Calculated properties

* cubic AlP, interstitial oxygen (O_i), neutral: r²SCAN (remark: its structure depends on the supercell's size) nearest-neighbor O–P distance 1.58 Å, nearest-neighbor O–Al distance 1.69 Å, separation of oxygen from its 2nd nearest neighbouring aluminum atom 2.99 Å, 3rd shortest O–Al interatomic distance 3.04 Å, separation of oxygen from its 2nd nearest neighbouring phosphorus atom 3.04 Å